Simulation summary

crystal & space group & system & experimental value & method & remark & result \\
\hline
InNb4Ti & No. 65 & - & - & GGA-PBEsol & - & calculated band gap Eg 0.00 eV \\
Pt5Rh4 & No. 139 & NSP calculation & - & r2SCAN meta-GGA & - & ρ 17.54 g cm⁻³; energy of cohesion 5.59 eV/atom; Fermi-level density of states 1.715 per eV per atom \\
MgCaSb & No. 139 & - & - & r2SCAN+rVV10 & - & ρ 3.90 g cm⁻³; E_hull (compound itself excluded from the hull) 14 meV/atom; energy of cohesion 3.15 eV/atom; Fermi-level density of states 0.21 per eV per atom \\
C15 Fe2Zr & - & - & - & r2SCAN meta-GGA & - & calculated band gap Eg 0.00 eV \\
chalcopyrite silver aluminium telluride & - & - & band gap = 2.27 eV & G0W0 with the Wannier-Mott model (from r2SCAN) & with the binding by the Wannier-Mott model & calculated optical bandgap at the G0W0/BSE level 2.28 eV; G0W0-BSE energy of the first direct exciton 2.28 eV \\
SnCsSbTe3 & No. 11 & - & - & r2SCAN+rVV10 & - & incompressibility 20 GPa \\
Hg2SeS & No. 152 & - & - & r2SCAN+rVV10 & - & ΔEf -0.24 eV/atom \\
Ni8FeLaGe4 & No. 42 & - & - & r2SCAN meta-GGA & - & magnetic moment per atom 0.00 Bohr magnetons per atom \\
NbSnO4 & No. 15 & - & - & r2SCAN meta-GGA & - & incompressibility 112 GPa \\
IrSr3 & No. 148 & - & - & r2SCAN+rVV10 & - & incompressibility 16 GPa \\
NbBaS3 & No. 194 & - & - & GGA-PBEsol & - & magnetic moment per atom 0.00 Bohr magnetons per atom \\
WV8Y7O32 & No. 82 & - & - & r2SCANh & - & calculated band gap Eg 1.24 eV \\
IrRh2Te6 & No. 12 & - & - & r2SCAN meta-GGA & - & magnetic moment per atom 0.00 Bohr magnetons per atom \\
Cd9Mg2Sr & No. 141 & - & - & r2SCAN meta-GGA & - & magnetic moment per atom 0.00 Bohr magnetons per atom \\
spinel MgLu2Se4 & - & - & - & r2SCAN+rVV10 & - & modulus of rigidity 22 GPa; Young's modulus (Y) 60 GPa \\
Ti5Sb3 (010) & No. 62 & - & - & r2SCAN+rVV10 & - & E_surf 1.16 J/m^2 \\
Sr19Al9N9 & C2/m & (11-1) surface & - & r2SCAN+rVV10 & - & WF 2.64 eV \\
tetraphosphorus nonaoxide (P4O9) & No. 167 & (01-12) slab & - & r2SCAN+rVV10 & - & E_surf 0.19 J/m^2 \\
Cu2HgSiTe2Se2 & C2 & - & - & HSE06 with spin-orbit coupling where it matters, at 300 K & - & density of states effective mass of holes calculated with the HSE06 hybrid functional 0.38 m_0 \\
germanium ditelluride (GeTe2) & No. 164 & - & - & r2SCAN+rVV10 & - & incompressibility 59 GPa \\
V2TiC2 (011) & No. 71 & - & - & GGA-PBEsol & - & E_surf 2.87 J/m^2 \\
CuRh3Pr4 & No. 25 & - & - & r2SCAN+rVV10 & - & a-axis plasma energy ħω_p 4.02 eV; plasma frequency along the b axis 3.90 eV; Drude plasma frequency for E ∥ c 3.46 eV; largest principal value of the plasma frequency tensor 4.02 eV \\
VMg32Bi15O72 & No. 143 & - & - & HSE06 hybrid DFT & - & calculated band gap with SOC 2.82 eV \\
SnScTe3 & No. 11 & - & - & r2SCAN meta-GGA & - & ΔEf -0.79 eV/atom \\